When S at the (11-21)[1-100] symmetric tilt grain boundary in hcp Ru (one solute atom per 0.84 nm²) is calculated with r²SCAN (remark: this method missed its lab check), the segregation energy from a substitutional site in bulk Ru (negative if bound) (most stable site) is -1.40 eV.